Calculated properties

[HSE06+rVV10 on r2SCAN+rVV10 geometries] single Pt atom on freestanding pristine monolayer GaSe (remark: not checked against measurements): penetration barrier through the sheet from the most stable site = 2.16 eV
[r2SCAN+rVV10] Sn single atom + V_Se(top) in free-standing InSe monolayer (remark: not checked against measurements; assumes that the spin changes freely): penetration barrier through the sheet from the most stable site = 2.80 eV
[HSE06+rVV10 on r2SCAN+rVV10 geometries] one Mo atom on free-standing monolayer 1H-MoS2 with Re in place of one Mo (remark: not checked against measurements; assumes that the spin changes freely; a lower state that displaces an atom of the sheet isn't counted): penetration barrier through the sheet from the most stable site = 2.05 eV
[rev-vdW-DF2 on r2SCAN+rVV10 geometries] one calcium atom on free-standing monolayer 1H-WSe2 with one tungsten vacancy (remark: not checked against measurements; assumes that the spin changes freely; leaving the opening costs more): penetration barrier through the sheet from the most stable site = 2.44 eV
[r2SCAN+rVV10] single Mo atom on a suspended 1T-PtSe2 monolayer containing a single Pt vacancy (remark: not checked against measurements; a much deeper state that heals the lattice may be missing; leaving the opening costs more; a lower state that displaces an atom of the sheet isn't counted): penetration barrier through the sheet from the most stable site = 3.19 eV
[HSE06+rVV10 on r2SCAN+rVV10 geometries] one Ru atom on free-standing graphene with a divacancy whose 4 rim atoms are each terminated by one H (remark: not checked against measurements; leaving the opening costs more; a lower state that displaces an atom of the sheet isn't counted): penetration barrier through the sheet from the most stable site = 1.20 eV
[HSE06+rVV10 on r2SCAN+rVV10 geometries] one Zr atom on a substrate-free 1T-SnS2 single layer with an isolated S vacancy in the upper atomic plane of S (remark: not checked against measurements; may not be converged; the highest hop lies on one face, not in the crossing; a lower state that displaces an atom of the sheet isn't counted): penetration barrier through the sheet from the most stable site = 3.12 eV
[rev-vdW-DF2 on r2SCAN+rVV10 geometries] Pd single atom + V_Se(top) in free-standing InSe monolayer (remark: not checked against measurements): penetration barrier through the sheet from the most stable site = 2.07 eV